Relaxed structures from a DFT study of interstitial O near the interface of amorphous HfO2 on amorphous SiO2

They can include metastable forms and reference structures, such as a clean host or a free molecule. Learned potentials proposed many of the starting structures, and made any amorphous part.

A periodic cell (Hf40O151Si35), relaxed in r2SCAN:
226
Lattice="11 0 0 0 11 0 0 0 24.3671" pbc="T T T"
O 7.042 3.718 0.077
Si 8 2.4 0.181
Hf 8.045 7.386 0.155
Hf 3.323 10.774 0.216
O 1.212 3.284 0.558
O 0.811 8.746 0.58
O 7.026 1.282 0.911
Hf 4.342 7.612 0.895
O 9.312 2.824 1.083
Hf 10.602 4.631 1.139
O 6.253 8.044 1.221
O 1.653 0.276 1.273
O 9.048 8.739 1.4
Hf 10.825 10.42 1.396
O 8.727 5.859 1.496
Hf 7.265 10.109 1.475
O 3.994 0.907 1.864
O 3.459 9.292 1.868
O 9.008 0.165 1.98
Hf 2.237 2.114 2.062
O 0.665 5.874 2.275
O 4.165 3.39 2.517
O 3.457 6.717 2.471
Hf 5.657 1.968 2.694
O 0.164 1.397 2.896
O 5.843 10.808 2.923
O 7.379 3.025 2.973
O 0.202 9.139 3.009
Hf 9.242 1.895 3.105
O 9.823 4.135 3.225
Hf 7.909 4.982 3.208
Hf 1.634 7.637 3.211
O 7.546 9.139 3.295
O 1.522 3.464 3.407
Hf 9.338 8.278 3.406
Hf 3.732 10.466 3.493
O 5.985 5.507 3.631
Hf 4.014 5.095 3.673
O 2.55 1.016 3.915
Hf 0.397 4.988 4.331
O 8.353 6.665 4.338
O 8.178 0.597 4.359
O 10.924 7.098 4.401
O 2.752 8.768 4.459
O 5.358 1.697 4.626
O 2.201 5.985 4.587
Hf 6.679 10.094 4.842
Hf 1.13 1.975 4.992
O 10.009 2.321 5.161
O 4.691 10.173 5.21
O 3.891 3.883 5.319
O 9.282 9.088 5.304
O 7.651 4.418 5.441
O 6.155 8.165 5.438
O 4.484 6.287 5.572
O 0.296 0.154 5.666
Hf 6.55 6.215 5.703
O 1.284 3.876 5.821
O 10.187 5.292 6.03
Hf 9.212 0.328 6.063
Hf 4.128 8.362 6.122
Hf 9.837 7.296 6.217
Hf 4.459 2.196 6.34
O 2.433 1.635 6.612
Hf 9.091 3.605 6.566
Hf 2.769 5.146 6.588
O 7.309 10.63 6.691
O 8.385 1.816 7.14
O 8.057 6.788 7.063
O 0.481 8.022 7.123
Hf 0.845 10.064 7.206
O 2.792 9.698 7.33
O 4.892 0.545 7.524
O 3.182 7.004 7.472
O 5.93 2.871 7.589
O 9.817 10.287 7.741
O 3.433 3.674 7.939
O 5.096 8.73 7.879
O 0.019 3.03 8.002
O 1.27 5.498 8.029
O 5.843 5.745 8.053
Hf 6.776 0.956 8.214
Hf 1.836 2.224 8.507
O 8.806 4.221 8.479
O 0.903 0.434 8.67
Hf 1.678 7.397 8.802
Hf 7.802 6.011 8.943
Hf 4.036 10.314 8.936
Hf 5.121 3.983 9.242
Hf 10.842 4.615 9.224
O 9.806 6.479 9.232
Hf 4.905 7.34 9.311
O 3.341 1.241 9.498
O 8.432 1.092 9.625
O 0.427 8.924 9.584
O 6.1 10.418 9.583
O 3.196 8.472 9.659
Hf 10.095 10.769 9.707
O 6.934 7.569 9.793
O 3.825 5.759 9.948
O 5.971 2.178 10.043
O 6.88 4.604 10.184
O 1.404 3.536 10.266
Hf 7.99 2.886 10.55
O 1.094 6.263 10.516
O 9.053 9.243 10.634
O 9.839 3.712 10.884
Hf 10.403 7.655 10.88
O 4.003 3.605 11.024
Hf 7.045 9.312 10.983
O 10.824 0.923 11.077
O 5.128 8.281 11.291
O 3.912 10.539 11.28
Hf 4.202 1.624 11.381
Hf 2.635 5.041 11.486
Hf 0.263 2.615 11.871
O 8.962 6.612 11.876
Si 4.184 9.248 12.213
O 7.327 10.838 12.156
O 2.346 1.834 12.265
O 7.876 2.389 12.412
O 0.312 7.942 12.57
O 5.446 1.542 12.898
Si 7.01 1.15 13.027
O 1.09 4.321 12.969
O 7.247 8.152 13.01
O 2.924 8.616 13.012
O 3.564 5.793 13.096
Si 8.378 6.984 13.313
O 5.199 9.666 13.446
O 0.291 1.823 13.715
Si 1.829 1.384 13.768
O 2.093 10.832 13.971
O 7.698 5.75 14.104
Si 0.043 7.624 14.117
O 9.729 4.176 14.226
Si 6.171 8.62 14.197
O 9.434 7.704 14.323
Si 0.314 4.594 14.413
Si 2.315 9.306 14.368
Si 4.392 5.945 14.475
O 5.394 7.246 14.52
O 7.463 0.87 14.551
O 0.513 6.176 14.62
O 5.157 4.536 14.74
O 2.711 2.245 14.787
O 0.927 8.701 14.924
Si 8.437 4.681 15.086
O 7.051 9.367 15.338
O 7.349 3.57 15.594
O 3.373 9.176 15.588
O 0.739 3.931 15.817
Si 7.69 10.841 15.752
Si 5.739 3.533 15.863
O 3.527 6.156 15.857
O 4.955 2.103 15.952
Si 3.353 1.936 16.232
O 9.241 10.913 16.249
O 9.049 5.435 16.38
O 2.891 0.469 16.685
O 0.294 1.488 16.834
Si 3.32 9.967 17.002
O 6.906 0.345 17.064
Si 0.933 2.976 17.102
O 2.552 2.887 17.291
Si 4.175 6.368 17.322
Si 10.001 0.717 17.45
O 5.222 3.893 17.398
O 5.21 7.603 17.523
O 5.377 5.29 17.688
O 4.731 10.1 17.681
Si 8.904 5.81 17.941
O 2.358 9.186 18.028
O 9.144 1.898 18.204
O 7.647 6.756 18.151
Si 6.149 10.524 18.207
O 0.188 3.523 18.449
O 2.991 6.604 18.391
O 10.2 6.616 18.478
Si 6.425 7.651 18.612
O 6.948 9.181 18.626
O 10.365 10.662 18.629
O 8.717 4.44 18.774
Si 9.696 3.188 19.036
Si 2.545 8 19.115
O 5.954 0.442 19.499
O 1.143 7.768 19.812
Si 10.616 7.306 19.878
O 5.907 7.181 20.078
Si 9.85 10.261 20.116
O 3.629 8.444 20.248
O 9.758 8.648 20.206
O 8.397 10.88 20.433
Si 6.992 0.616 20.705
O 9.675 2.932 20.653
O 7.184 2.197 20.86
O 10.45 6.223 21.081
Si 4.722 7.595 21.105
O 10.879 10.889 21.204
Si 8.384 2.931 21.642
O 3.94 6.305 21.692
O 6.309 0.006 22.026
O 7.854 4.404 22.038
O 5.412 8.519 22.266
Si 0.418 0.346 22.649
O 0.988 1.883 22.593
O 1.028 7.515 22.641
O 5.219 4.255 22.654
Si 10.651 6.598 22.651
O 2.604 4.125 22.761
Si 3.884 5.161 22.859
O 8.583 2.104 23.045
Si 6.144 9.761 23.011
O 1.723 10.297 22.96
O 9.415 7.473 23.147
Si 6.698 4.67 23.157
Si 1.977 2.817 23.5
O 6.754 6.198 23.591
Si 1.59 8.693 23.559
O 10.759 5.34 23.68
O 3.191 8.631 23.846
O 7.518 9.374 23.779
O 10.447 0.059 23.878
O 3.106 1.809 24.089
O 3.923 5.934 24.27
O 5.28 10.287 24.299

A periodic cell (Hf40O151Si35), relaxed in r2SCAN:
226
Lattice="11 0 0 0 11 0 0 0 24.3671" pbc="T T T"
O 6.98 3.649 0.137
Hf 8.041 7.34 0.141
Si 7.947 2.342 0.273
Hf 3.278 10.729 0.252
O 0.766 8.654 0.506
O 1.174 3.241 0.551
Hf 4.327 7.572 0.897
O 6.98 1.23 1.016
O 9.285 2.798 1.112
Hf 10.588 4.625 1.148
O 6.241 7.995 1.23
O 1.566 0.24 1.277
Hf 10.775 10.295 1.288
O 9.035 8.691 1.416
O 8.715 5.801 1.466
Hf 7.252 10.069 1.512
O 3.946 0.869 1.888
O 3.405 9.255 1.882
O 9.038 0.138 1.964
Hf 2.191 2.087 2.082
O 0.635 5.884 2.285
O 4.173 3.363 2.509
O 3.43 6.686 2.462
Hf 5.64 1.943 2.713
O 5.803 10.771 2.944
O 0.193 1.504 2.981
O 7.37 3.003 2.998
O 0.208 9.117 2.974
Hf 9.254 1.887 3.121
O 9.817 4.134 3.238
Hf 7.889 4.964 3.2
Hf 1.637 7.63 3.222
O 7.551 9.155 3.328
O 1.585 3.522 3.406
Hf 9.343 8.289 3.453
Hf 3.698 10.448 3.515
O 5.963 5.493 3.612
Hf 3.989 5.062 3.653
O 2.542 1.014 3.947
Hf 0.383 5.002 4.336
O 8.329 6.666 4.308
O 8.19 0.589 4.362
O 10.917 7.11 4.433
O 2.75 8.76 4.476
O 2.192 6 4.594
O 5.379 1.689 4.655
Hf 6.656 10.13 4.866
Hf 1.113 1.999 5.004
O 9.984 2.346 5.2
O 4.664 10.203 5.238
O 3.882 3.897 5.316
O 9.289 9.086 5.347
O 7.633 4.436 5.442
O 6.146 8.2 5.446
O 4.487 6.305 5.569
O 0.281 0.187 5.708
Hf 6.548 6.241 5.678
O 1.275 3.894 5.824
O 10.176 5.309 6.045
Hf 9.197 0.366 6.094
Hf 4.129 8.391 6.133
Hf 4.451 2.225 6.343
Hf 9.851 7.308 6.275
O 2.428 1.671 6.632
Hf 9.066 3.647 6.589
Hf 2.771 5.184 6.571
O 7.287 10.685 6.707
O 8.034 6.808 7.057
O 0.505 8.075 7.114
O 8.373 1.86 7.17
Hf 0.824 10.117 7.269
O 2.772 9.746 7.352
O 4.88 0.6 7.537
O 3.205 7.038 7.471
O 5.919 2.931 7.589
O 9.795 10.354 7.785
O 3.432 3.732 7.941
O 5.083 8.804 7.891
O 0.002 3.087 8.023
O 1.273 5.539 7.99
O 5.842 5.81 8.091
Hf 6.756 1.033 8.234
Hf 1.837 2.301 8.506
O 8.79 4.29 8.511
O 0.89 0.521 8.715
Hf 1.696 7.442 8.765
Hf 4.011 10.386 8.95
Hf 7.802 6.104 8.976
O 9.841 6.596 9.104
Hf 5.117 4.062 9.238
Hf 10.834 4.688 9.214
Hf 4.9 7.419 9.32
O 3.334 1.331 9.51
O 0.455 9.002 9.548
O 6.078 10.519 9.587
O 8.434 1.186 9.654
O 3.182 8.532 9.662
Hf 10.087 10.904 9.743
O 6.928 7.695 9.759
O 3.787 5.838 9.927
O 5.974 2.268 10.051
O 6.867 4.701 10.21
O 1.39 3.599 10.289
O 1.06 6.291 10.437
Hf 7.983 2.993 10.566
O 9.084 9.351 10.648
Hf 10.425 7.737 10.8
O 9.844 3.8 10.903
O 3.992 3.698 11.02
Hf 7.059 9.425 10.957
O 10.825 0.992 11.169
O 5.115 8.397 11.276
O 3.878 10.642 11.272
Hf 4.184 1.724 11.4
Hf 2.594 5.128 11.436
O 8.875 6.696 11.626
Hf 0.264 2.711 11.916
Si 4.169 9.356 12.205
O 7.318 10.943 12.156
O 2.364 1.959 12.361
O 7.865 2.493 12.427
O 0.384 7.761 12.498
O 5.432 1.63 12.91
O 7.238 8.258 12.882
Si 6.999 1.252 13.036
O 1.021 4.412 13.049
O 3.463 6.006 12.986
O 2.898 8.76 13.011
Si 8.335 7.042 13.088
O 5.192 9.777 13.429
O 0.3 1.985 13.798
O 7.626 5.784 13.797
Si 1.827 1.5 13.857
O 1.975 10.931 14.022
Si 0.033 7.59 14.052
O 9.413 7.716 14.094
Si 6.19 8.706 14.104
O 9.643 4.266 14.344
Si 4.316 6.109 14.345
O 5.408 7.334 14.384
Si 2.245 9.404 14.364
Si 0.245 4.623 14.511
O 7.457 0.974 14.563
O 4.991 4.645 14.56
O 0.443 6.207 14.758
O 0.852 8.742 14.826
O 2.75 2.238 14.935
Si 8.298 4.912 14.992
O 7.102 9.411 15.237
O 7.185 3.901 15.616
O 3.281 9.307 15.601
O 3.514 6.392 15.746
Si 7.647 10.896 15.725
O 0.632 3.942 15.939
Si 5.578 3.949 15.908
O 8.767 5.985 16.134
O 4.942 2.492 16.241
O 9.17 10.956 16.294
Si 3.393 2.048 16.401
O 3.162 0.55 16.931
O 0.292 1.45 16.904
O 6.732 0.296 16.987
Si 3.33 9.966 17.074
Si 0.876 2.961 17.204
O 5.065 4.838 17.181
Si 4.301 6.278 17.169
O 2.488 2.942 17.413
O 5.54 7.307 17.356
Si 10.02 0.624 17.508
Si 8.899 5.886 17.733
O 4.749 9.752 17.757
O 8.624 4.268 17.851
O 2.318 9.174 18.058
Si 6.151 10.379 18.161
O 3.253 6.632 18.344
O 9.215 1.696 18.446
O 10.271 6.412 18.388
O 7.072 9.088 18.494
O 0.194 3.402 18.626
O 7.765 6.616 18.559
Si 6.508 7.574 18.624
O 10.405 10.462 18.571
Si 2.596 7.935 19.08
Si 9.795 2.941 19.313
O 8.682 4.145 19.321
O 6.005 0.272 19.476
O 1.215 7.47 19.692
Si 10.67 7.102 19.807
O 5.817 7.246 20.045
O 9.87 8.476 20.148
Si 9.908 10.088 20.076
O 3.541 8.43 20.318
O 8.437 10.649 20.444
Si 7.049 0.437 20.683
O 7.281 2.012 20.85
O 9.799 2.678 20.927
O 10.462 6.084 21.06
Si 4.663 7.574 21.126
O 10.942 10.78 21.13
O 3.93 6.242 21.685
Si 8.393 2.737 21.758
O 6.31 10.887 21.999
O 7.869 4.223 22.108
O 5.381 8.434 22.32
Si 0.438 0.272 22.585
O 1.007 1.81 22.576
O 5.22 4.196 22.65
Si 10.64 6.544 22.614
O 1.008 7.483 22.556
O 2.603 4.069 22.776
Si 3.886 5.105 22.86
O 1.742 10.242 22.942
Si 6.114 9.695 23.035
O 9.396 7.418 23.105
O 8.475 1.919 23.162
Si 6.696 4.579 23.184
Si 1.959 2.764 23.508
Si 1.585 8.629 23.506
O 6.791 6.116 23.577
O 10.772 5.326 23.688
O 7.493 9.332 23.811
O 10.43 10.963 23.779
O 3.169 8.565 23.853
O 3.079 1.762 24.122
O 3.947 5.888 24.268
O 5.236 10.252 24.297

A periodic cell (Hf40O151Si35, charge -1, net moment 1 μB), relaxed in r2SCAN:
226
Lattice="11 0 0 0 11 0 0 0 24.3671" pbc="T T T"
O 6.979 3.682 0.067
Hf 8.028 7.355 0.146
Si 7.943 2.37 0.187
Hf 3.298 10.754 0.209
O 1.179 3.247 0.553
O 0.787 8.731 0.591
O 6.974 1.259 0.934
Hf 4.323 7.599 0.885
O 9.263 2.806 1.073
Hf 10.569 4.61 1.13
O 6.236 8.006 1.229
O 1.635 0.255 1.267
O 9.019 8.715 1.405
Hf 10.798 10.418 1.401
O 8.706 5.827 1.493
Hf 7.231 10.078 1.477
O 3.969 0.894 1.861
O 3.432 9.274 1.869
O 8.969 0.147 1.976
Hf 2.206 2.09 2.062
O 0.645 5.85 2.263
O 4.144 3.383 2.518
O 3.441 6.704 2.459
Hf 5.631 1.957 2.693
O 0.129 1.357 2.873
O 5.814 10.791 2.928
O 7.353 3.017 2.98
O 0.184 9.139 3.011
Hf 9.217 1.88 3.105
O 9.805 4.112 3.221
Hf 7.897 4.971 3.224
Hf 1.619 7.632 3.196
O 7.524 9.137 3.308
O 1.485 3.428 3.408
Hf 9.319 8.282 3.412
Hf 3.711 10.45 3.492
O 5.979 5.507 3.639
Hf 4.013 5.095 3.67
O 2.519 0.995 3.913
Hf 0.386 4.974 4.316
O 8.346 6.666 4.337
O 8.166 0.593 4.367
O 10.916 7.093 4.385
O 2.743 8.749 4.45
O 5.342 1.688 4.628
O 2.19 5.972 4.567
Hf 6.658 10.102 4.855
Hf 1.121 1.962 5.014
O 10.004 2.311 5.163
O 4.667 10.175 5.216
O 3.877 3.883 5.309
O 9.278 9.091 5.313
O 7.654 4.425 5.452
O 6.145 8.169 5.45
O 4.478 6.285 5.572
O 0.292 0.148 5.712
Hf 6.545 6.219 5.728
O 1.275 3.874 5.815
O 10.186 5.292 6.016
Hf 9.204 0.323 6.077
Hf 4.116 8.366 6.128
Hf 9.845 7.295 6.211
Hf 4.452 2.208 6.344
O 2.429 1.651 6.62
Hf 9.102 3.609 6.584
Hf 2.753 5.153 6.578
O 7.296 10.644 6.697
O 8.383 1.825 7.146
O 8.069 6.808 7.064
O 0.472 8.028 7.122
O 2.777 9.723 7.347
Hf 0.822 10.066 7.275
O 3.145 7.023 7.434
O 4.894 0.565 7.526
O 5.928 2.896 7.577
O 9.792 10.321 7.781
O 3.436 3.696 7.929
O 5.085 8.742 7.883
O 0.006 3.051 7.999
O 1.265 5.498 8.024
O 5.862 5.783 8.041
Hf 6.773 0.987 8.23
Hf 1.835 2.256 8.521
O 8.807 4.254 8.483
O 0.887 0.478 8.71
Hf 1.688 7.402 8.801
Hf 4.038 10.339 8.945
Hf 7.816 6.053 8.956
Hf 5.128 4.021 9.229
Hf 10.839 4.631 9.24
O 9.821 6.506 9.237
Hf 4.924 7.377 9.342
O 3.342 1.273 9.489
O 8.447 1.145 9.642
O 0.449 8.95 9.557
O 6.105 10.451 9.58
O 3.201 8.483 9.658
Hf 10.089 10.842 9.749
O 6.957 7.619 9.798
O 3.828 5.789 9.913
O 5.985 2.216 10.03
O 6.881 4.65 10.186
O 1.393 3.537 10.273
O 1.099 6.27 10.498
Hf 7.985 2.931 10.585
O 9.086 9.292 10.661
O 9.846 3.732 10.899
Hf 10.43 7.687 10.886
O 4.009 3.64 10.986
Hf 7.074 9.369 11.006
O 10.832 0.949 11.154
O 5.139 8.34 11.286
O 3.898 10.582 11.253
Hf 4.199 1.669 11.386
Hf 2.636 5.069 11.485
Hf 0.276 2.657 11.933
O 8.979 6.668 11.862
O 7.339 10.93 12.129
Si 4.199 9.312 12.21
O 2.388 1.924 12.327
O 7.871 2.445 12.44
O 0.387 7.89 12.56
O 5.435 1.584 12.889
O 1.101 4.382 12.988
O 3.581 5.852 13.013
O 7.293 8.241 12.968
O 2.948 8.694 13.022
Si 6.999 1.21 13.058
Si 8.411 7.058 13.308
O 5.242 9.769 13.399
O 0.363 1.92 13.791
Si 1.904 1.473 13.85
O 2.08 10.901 13.978
O 7.74 5.86 14.121
Si 0.081 7.64 14.119
Si 6.188 8.687 14.144
O 9.726 4.222 14.185
O 9.477 7.808 14.28
Si 0.296 4.617 14.444
Si 4.362 6.063 14.431
O 5.375 7.349 14.381
Si 2.323 9.378 14.375
O 7.427 0.859 14.565
O 0.494 6.198 14.679
O 5.17 4.735 14.811
O 2.835 2.25 14.886
O 0.943 8.745 14.904
Si 8.395 4.679 15.059
O 7.059 9.359 15.321
O 7.279 3.584 15.376
O 3.363 9.299 15.597
O 3.403 6.458 15.691
O 0.704 3.908 15.839
Si 7.625 10.843 15.777
Si 5.719 3.957 16.195
O 5.012 2.457 16.288
O 9.164 10.913 16.294
Si 3.465 2.079 16.378
O 9.049 5.371 16.394
O 3.177 0.563 16.846
O 0.273 1.437 16.835
O 6.752 0.243 17.065
Si 0.899 2.936 17.122
Si 3.319 10 17.05
Si 4.04 6.229 17.188
O 4.479 4.701 17.254
O 2.483 2.886 17.386
O 6.675 4.404 17.447
O 5.361 7.173 17.422
Si 9.976 0.687 17.471
O 4.703 9.738 17.768
Si 8.931 5.71 17.965
O 2.247 9.298 18.038
O 9.126 1.851 18.247
Si 6.092 10.346 18.214
O 2.96 6.718 18.293
O 10.273 6.529 18.436
O 7.773 6.702 18.379
O 0.195 3.424 18.508
Si 6.423 7.477 18.598
O 6.932 9.027 18.593
O 10.347 10.614 18.635
O 8.828 4.411 18.91
Si 9.714 3.108 19.103
Si 2.5 8.06 19.068
O 5.894 0.275 19.506
Si 10.618 7.247 19.834
O 1.129 7.769 19.813
O 5.805 7.096 20.058
Si 9.818 10.186 20.107
O 3.578 8.463 20.235
O 9.736 8.576 20.18
O 8.353 10.784 20.426
Si 6.948 0.524 20.681
O 9.663 2.8 20.716
O 7.146 2.108 20.822
O 10.457 6.185 21.068
Si 4.648 7.574 21.073
O 10.829 10.826 21.213
Si 8.329 2.838 21.639
O 3.848 6.305 21.693
O 7.808 4.319 22.023
O 6.279 10.966 22.039
O 5.372 8.477 22.247
Si 0.382 0.313 22.64
O 0.96 1.849 22.584
O 5.175 4.256 22.627
Si 10.633 6.569 22.632
O 1.007 7.487 22.653
O 2.564 4.105 22.769
Si 3.837 5.154 22.847
Si 6.108 9.71 23.003
O 1.692 10.273 22.962
O 8.496 2.027 23.056
Si 6.661 4.632 23.136
O 9.398 7.442 23.139
Si 1.944 2.787 23.492
O 6.755 6.159 23.574
Si 1.559 8.672 23.564
O 10.732 5.314 23.674
O 3.161 8.615 23.847
O 7.484 9.329 23.776
O 10.421 0.043 23.883
O 3.082 1.782 24.072
O 3.905 5.919 24.265
O 5.252 10.231 24.304

A periodic cell (Hf40O151Si35, charge -1, net moment 1 μB), relaxed in r2SCAN:
226
Lattice="11 0 0 0 11 0 0 0 24.3671" pbc="T T T"
O 6.998 3.686 0.073
Si 7.95 2.365 0.187
Hf 8.028 7.352 0.162
Hf 3.301 10.765 0.211
O 1.197 3.263 0.572
O 0.778 8.747 0.579
O 6.977 1.258 0.937
Hf 4.322 7.615 0.888
O 9.275 2.799 1.068
Hf 10.575 4.612 1.141
O 6.237 8.005 1.235
O 1.639 0.268 1.264
O 9.02 8.717 1.415
Hf 10.804 10.425 1.407
O 8.711 5.825 1.5
Hf 7.24 10.08 1.485
O 3.977 0.896 1.865
O 3.427 9.283 1.873
O 8.973 0.15 1.982
Hf 2.216 2.096 2.073
O 0.649 5.856 2.271
O 4.152 3.387 2.521
O 3.446 6.711 2.46
Hf 5.64 1.96 2.696
O 0.136 1.357 2.878
O 5.822 10.793 2.932
O 7.363 3.019 2.982
O 0.194 9.14 3.011
Hf 9.226 1.884 3.11
O 9.815 4.112 3.224
Hf 7.903 4.974 3.236
Hf 1.628 7.635 3.209
O 7.531 9.139 3.316
O 1.491 3.431 3.415
Hf 9.328 8.286 3.424
Hf 3.72 10.455 3.498
O 5.988 5.511 3.64
Hf 4.024 5.102 3.671
O 2.527 0.998 3.919
Hf 0.393 4.978 4.324
O 8.357 6.669 4.345
O 8.176 0.596 4.372
O 10.926 7.098 4.396
O 2.755 8.754 4.456
O 5.351 1.692 4.63
O 2.2 5.976 4.571
Hf 6.668 10.107 4.862
Hf 1.13 1.967 5.022
O 10.013 2.318 5.168
O 4.678 10.181 5.221
O 3.888 3.887 5.307
O 9.287 9.094 5.322
O 7.662 4.429 5.455
O 6.156 8.173 5.458
O 4.488 6.29 5.572
O 0.301 0.153 5.717
Hf 6.556 6.222 5.744
O 1.287 3.879 5.819
O 10.195 5.296 6.023
Hf 9.214 0.328 6.084
Hf 4.128 8.374 6.133
Hf 9.856 7.298 6.227
Hf 4.463 2.215 6.348
O 2.44 1.657 6.625
Hf 9.109 3.615 6.592
Hf 2.77 5.157 6.578
O 7.305 10.651 6.703
O 8.077 6.815 7.073
O 0.495 8.036 7.116
O 8.394 1.831 7.152
O 2.788 9.729 7.349
Hf 0.833 10.075 7.284
O 3.173 7.024 7.443
O 4.901 0.574 7.529
O 5.94 2.904 7.578
O 9.803 10.326 7.785
O 3.451 3.7 7.929
O 5.095 8.757 7.885
O 0.017 3.059 7.999
O 1.284 5.502 8.015
O 5.883 5.789 8.041
Hf 6.779 0.999 8.233
Hf 1.849 2.266 8.528
O 8.817 4.266 8.489
O 0.897 0.492 8.715
Hf 1.701 7.406 8.79
Hf 7.837 6.071 8.975
Hf 4.046 10.348 8.951
Hf 5.14 4.03 9.237
Hf 10.853 4.641 9.235
O 9.855 6.531 9.191
Hf 4.931 7.384 9.337
O 3.353 1.283 9.498
O 0.47 8.964 9.549
O 8.458 1.157 9.645
O 6.109 10.469 9.581
O 3.209 8.489 9.657
O 6.96 7.644 9.779
Hf 10.099 10.863 9.752
O 3.845 5.789 9.91
O 5.999 2.229 10.034
O 6.891 4.664 10.193
O 1.402 3.541 10.275
O 1.11 6.272 10.481
Hf 7.994 2.942 10.587
O 9.103 9.308 10.658
O 9.856 3.745 10.894
Hf 10.451 7.7 10.861
O 4.017 3.644 10.995
Hf 7.085 9.382 10.996
O 10.847 0.956 11.164
O 5.145 8.349 11.278
O 3.903 10.589 11.26
Hf 4.206 1.674 11.402
Hf 2.644 5.078 11.483
O 8.954 6.671 11.751
Hf 0.279 2.67 11.938
O 7.344 10.934 12.13
Si 4.204 9.313 12.211
O 2.398 1.913 12.346
O 7.891 2.442 12.44
O 0.383 7.814 12.558
O 5.451 1.586 12.898
O 7.298 8.227 12.927
O 1.126 4.376 12.992
O 3.582 5.89 12.996
O 2.948 8.697 13.017
Si 7.014 1.213 13.068
Si 8.393 7.008 13.216
O 5.252 9.764 13.399
O 0.368 1.942 13.8
Si 1.894 1.449 13.858
O 7.718 5.754 13.93
O 1.98 10.867 13.955
O 9.727 4.144 14.096
Si 0.057 7.571 14.116
Si 6.215 8.682 14.12
O 9.446 7.717 14.229
Si 0.282 4.559 14.44
Si 4.359 6.093 14.416
O 5.413 7.345 14.377
Si 2.282 9.358 14.363
O 7.464 0.834 14.563
O 0.453 6.137 14.706
O 5.148 4.757 14.793
O 2.848 2.162 14.918
Si 8.323 4.554 14.88
O 0.921 8.681 14.893
O 7.165 3.511 15.202
O 7.098 9.335 15.296
O 3.328 9.334 15.58
O 3.407 6.53 15.667
O 0.672 3.851 15.839
Si 7.661 10.811 15.767
Si 5.69 3.947 16.172
O 5.029 2.433 16.312
O 8.866 5.194 16.294
O 9.198 10.872 16.288
Si 3.481 2.051 16.415
O 3.247 0.547 16.944
O 0.297 1.386 16.854
O 6.791 0.194 17.066
Si 0.897 2.899 17.131
O 4.38 4.659 17.142
Si 3.35 9.973 17.057
Si 4.023 6.193 17.155
O 2.475 2.855 17.399
O 6.686 4.35 17.444
O 5.395 7.065 17.438
Si 9.997 0.634 17.478
Si 8.059 5.102 17.7
O 4.759 9.634 17.706
O 2.279 9.28 18.052
O 9.145 1.8 18.249
Si 6.13 10.265 18.19
O 7.816 6.572 18.338
O 2.963 6.693 18.277
O 10.252 6.788 18.394
O 0.203 3.385 18.522
Si 6.472 7.411 18.588
O 7 8.952 18.553
O 10.346 10.563 18.652
O 8.812 4.341 18.895
Si 9.726 3.065 19.106
Si 2.517 8.028 19.062
O 5.898 0.18 19.491
O 1.14 7.724 19.805
Si 10.595 7.306 19.906
O 5.861 7.086 20.066
Si 9.825 10.223 20.148
O 3.603 8.426 20.223
O 9.762 8.624 20.349
O 8.349 10.795 20.435
Si 6.928 0.505 20.672
O 9.655 2.776 20.72
O 7.122 2.093 20.797
O 10.438 6.19 21.084
Si 4.684 7.557 21.068
O 10.836 10.914 21.215
Si 8.309 2.816 21.625
O 3.881 6.29 21.685
O 7.796 4.3 22.007
O 6.265 10.964 22.039
O 5.385 8.47 22.245
O 0.966 1.88 22.606
O 5.181 4.244 22.648
O 1.008 7.496 22.648
Si 0.388 0.348 22.656
Si 10.637 6.569 22.651
O 2.572 4.122 22.781
Si 3.853 5.158 22.855
O 8.472 2.01 23.046
Si 6.111 9.706 23.007
O 1.689 10.291 22.956
Si 6.672 4.627 23.139
O 9.409 7.441 23.17
Si 1.959 2.807 23.51
O 6.773 6.156 23.564
Si 1.556 8.688 23.557
O 10.749 5.311 23.682
O 3.157 8.63 23.844
O 7.489 9.331 23.78
O 10.423 0.064 23.892
O 3.097 1.795 24.078
O 3.918 5.937 24.264
O 5.252 10.221 24.309
